compound & symmetry & functional & result \\
\hline
Au₄Mg₂Pd & I4/mmm, tetragonal & r2SCAN & interband part of Im ε(ω) at a photon energy of 0.5 eV 64; interband part of Im ε(ω) at a photon energy of 0.75 eV 76; interband part of Im ε(ω) at a photon energy of 1 eV 68; interband part of Im ε(ω) at a photon energy of 1.25 eV 39; interband part of Im ε(ω) at a photon energy of 1.5 eV 24; interband part of Im ε(ω) at a photon energy of 2 eV 14 \\
AlMg₃Sr₄ & P4/mmm, tetragonal & r2SCAN & interband part of Im ε(ω) at a photon energy of 3 eV 5.1; interband part of Im ε(ω) at a photon energy of 5 eV 2.0 \\
GdRuC2 & Cmcm & r2SCAN & interband part of Im ε(ω) at a photon energy of 3 eV 12; interband part of Im ε(ω) at a photon energy of 5 eV 8.2 \\
AlCaRh₂ & P4/mmm, tetragonal & r2SCAN & interband part of Im ε(ω) at a photon energy of 0.5 eV 24; interband part of Im ε(ω) at a photon energy of 0.75 eV 31; interband part of Im ε(ω) at a photon energy of 1 eV 31; interband part of Im ε(ω) at a photon energy of 1.25 eV 28; interband part of Im ε(ω) at a photon energy of 1.5 eV 21; interband part of Im ε(ω) at a photon energy of 2 eV 16 \\